{"compound": "OH-terminated amorphous SiO₂ (4.1 OH nm⁻²)", "system": "reaction O-H* + Mo(cht)(CO)3 → O-Mo(CO)3(cht·H)* (Mo(cht)(CO)3 = tricarbonyl(cycloheptatriene)molybdenum) at a full inhibitor layer of (dimethylamino)trimethylsilane (bound by SiMe3(NMe2) + H* → SiC3H9* + C2H7N; 2.8 per nm²), less one molecule per cell,, 1.45 nm² slab cell, gas phase at 10 Pa", "method": "transition-state theory on rev-vdW-DF2//r²SCAN+rVV10", "remark": "not checked against measurements; from a constrained structure, not a true saddle; one patch of a glass that a learned potential made; the product can fall back, so it assumes a further step that takes 1 s; the slab has a lower form; with estimated vibrations", "log₁₀ of the net reaction rate per surface site (s⁻¹) at 150 °C, side reactions ignored": -15.7, "log₁₀ of the net reaction rate per surface site (s⁻¹) at 250 °C, side reactions ignored": -15.4, "log₁₀ of the net reaction rate per surface site (s⁻¹) at 350 °C, side reactions ignored": -15.2}
{"compound": "clean (110) facet of Mo", "system": "reaction [C4H9S]* + MoOCl4 → Cl* + [C4H9S]MoOCl3* at a full inhibitor layer of butanethiol (bound by BuSH → C4H9S* + ½ H2; 5.9 per nm²), 1.54 nm² slab cell, gas phase at 10 Pa", "method": "transition-state theory on optB88-vdW//r²SCAN+rVV10", "remark": "not checked against measurements; each molecule is taken to wait as the bound ion; from a constrained structure, not a true saddle; the adsorbed precursor is ionized, so this holds only at about one per cell; the top may be a constrained point on the way into the layer; with estimated vibrations", "log10 of the surface reaction rate constant relative to the adsorbed state, k in s⁻¹, T = 400 °C": -4.7}
{"compound": "uncovered (110) face of tungsten", "system": "O atom (bonded to C, and to W of the surface) of intact adsorbed Mo(CO)6, at a coverage of 0.88/nm²", "method": "PBEsol ΔSCF on r²SCAN+rVV10 geometries", "remark": "its lab check passed, but had no case like this; at best metastable, as a reacted form is lower", "binding energy Eb of the oxygen 1s level with respect to the Fermi energy after calibration to one experimental line [eV]": 530.80}
{"compound": "glassy InGaZnO₄", "system": "O atom (bonded to 1 In, 1 Ga and 1 Zn; 3.90 Å from the defect) at interstitial H (charge +1; as a hydroxyl; nearest metals Ga at 2.3 Å, In at 2.7 Å, In at 2.8 Å, Ga at 2.8 Å and In at 3.0 Å)", "method": "r2SCAN meta-GGA", "remark": "such values missed their lab check; a learned potential made the glass", "¹⁷O quadrupole coupling constant (C_Q) [MHz]": 4.53, "asymmetry parameter of the nuclear quadrupole interaction": 0.21}
{"compound": "free-standing monolayer 1H-MoSe2 with one Mo vacancy", "system": "laterally periodic 80-atom layer", "method": "HSE06+rVV10 on r²SCAN+rVV10 geometries", "absolute HOMO level on the vacuum scale [eV]": -5.62, "lowest unoccupied level relative to vacuum [eV]": -4.79}
{"compound": "a free-standing (001) film of 6 cation layers cut from monoclinic (P21/c) HfO2", "system": "with 2 H2O taken up on each face per 26 Å² cell", "method": "r²SCAN+rVV10", "remark": "not checked against measurements", "surface stress σs parallel to the 5.09 Å side of the cell (+ tensile, − compressive) [N/m]": 0.14, "surface stress perpendicular to the 5.09 Å cell edge (tensile positive) [N/m]": 1.32, "shear surface stress along the 5.09 Å cell edge (absolute value) [N/m]": 0.61}
{"compound": "uncovered (0001) face of ruthenium", "system": "C atom (bonded to 3 C, and to Ru of the surface) of intact adsorbed benzaldehyde, at a coverage of 0.99/nm²", "method": "PBEsol ΔSCF on r²SCAN+rVV10 geometries", "remark": "its lab check passed, but had no case like this", "binding energy Eb of the carbon 1s level with respect to the Fermi energy after calibration to one experimental line [eV]": 284.87}
{"compound": "AlN, layered hexagonal structure, planar layers (constrained)", "system": "epitaxial constraint: wurtzite-phase (0001), biaxial strain -2%", "method": "HSE06 on r²SCAN+rVV10 geometries", "remark": "this method missed its lab check", "theoretical VBM–CBM gap [eV]": 5.12}